Simulation summary

full-Heusler SnFeCo2 | HSE | density of states N(E) averaged over approximately EF ± 0.2 eV 0.159 states/eV per atom | spin polarization near the Fermi level 46.22 % | maximum site-projected spin moment 3.362 μB
InTi2N [R-3m] | HSE12s | density of states N(E) averaged over approximately EF ± 0.2 eV 0.398 states/eV per atom | average vF 3.353 10⁵ m/s
HgCdSTe [R3m], -1.2% biaxial strain in the (10-10) plane | HISS | cell volume per atom 29 Å^3/atom
PbScIO6 [P312] | HISS | lowest zone-centre optic mode frequency (negative when imaginary) 75.28 cm-1
MgNaAsO4 [I-4], at 20 GPa | optB86b-vdW | cell volume per atom 11 Å^3/atom
Y2MgB6 [P6/mmm] | PET-MAD-S 1.6 (machine-learned potential) | second-order elastic constant C44 102.1 GPa | Poisson's ratio (Hill) 0.166 | polycrystalline longitudinal sound velocity 8.199 km s⁻¹ | S-wave velocity of the polycrystalline material 5.190 km s⁻¹ | θD from elastic constants 755.8 K
Al2Cu3La [P6/mmm] | PET-OMat-S (machine-learned potential) (remark: without LO-TO splitting) | highest optical phonon frequency at Γ 303 cm-1
TaSi2C3 [P3m1] | MS1 | cell volume per atom 12 Å^3/atom
NaLi3Se2 [P-4m2] | GGA-PBEsol | lowest zone-centre optic mode frequency (negative when imaginary) 93.33 cm-1 | mean electronic dielectric constant ε∞ 4.283 | static refractive index n(0) averaged over directions 2.070 | birefringence Δn (ne − no) -0.002
Na2LiPb [F-43m] | r²SCAN+rVV10 | enthalpy of formation -0.2 eV/atom
Cu2BeGeSe4 [I-42m] | GGA-PBEsol | enthalpy of formation -0.3 eV/atom
Ti6Nb3NiPd2 [Cmmm] | HSE | density of states N(E) averaged over approximately EF ± 0.4 eV 0.744 states/eV per atom | largest normal-mode wavenumber at the simulation cell's Brillouin-zone center 269.7 cm-1